{"formula": "Si0.5Ge0.5(100)-(2×1), with one H on each dimer atom, after replacing 0.8 H per nm² by F", "case": "1.23 nm² cell", "xc": "HSE06//r2SCAN+rVV10", "remark": "one random arrangement of the alloy; r2SCAN+rVV10 missed its lab check on level shifts", "VBM of the upper half of the slab vs. vacuum [eV]": -5.43, "vacuum-referenced CBM projected on the upper half of the slab [eV]": -3.62}
{"formula": "F-containing amorphous Al2O3 (restructured, HF uptake of 5.4 molecules nm⁻²)", "case": "simulation cell with a 1.11 nm² cross-section parallel to the surface", "xc": "HSE06//r2SCAN+rVV10", "remark": "a rebuilt layer, which a real surface needn't reach; one patch of a glass that a learned potential made", "VBM of the upper half of the slab vs. vacuum [eV]": -8.99, "vacuum-referenced CBM projected on the upper half of the slab [eV]": -2.22}